DFT results

crystal & space group & method & remark & energy of mixing from GeBi3O7 and SiBi3O7 in the C2221 structure [meV/atom] \\
\hline
SiGeBi6O14 & C2 & DFT-PBEsol & doubtful: the cell and its end members may not have kept one structure & -1.131 \\